| Crystal | System | Theory | Remark | Decadic logarithm of the molecular desorption rate constant in s⁻¹ at 150 °C | Decadic logarithm of the molecular desorption rate constant in s⁻¹ at 250 °C | Decadic logarithm of the molecular desorption rate constant in s⁻¹ at 350 °C |
|---|---|---|---|---|---|---|
| clean Cu(111) | tetrakis(dimethylamido)hafnium adsorbed on a full inhibitor layer of benzotriazole (bound by benzotriazole → C6H4N3* + ½ H2; 4.7 per nm²), 1.48 nm² surface unit cell | transition-state theory on optB88-vdW//r²SCAN+rVV10 | not checked against measurements; with estimated vibrations | 9.9 | 11.7 | 12.9 |